{"compound": "m-hafnium oxide", "system": "interstitial tantalum, M_tot = 0 μ_B at q = +3, M_tot = 1 μ_B at q = +2", "method": "HISS", "remark": "the spin is unsure; a lower electronic state was found; such values missed their lab check", "free-to-bound emission linewidth at 0 K (electron capture in charge state +3) [eV]": 0.49}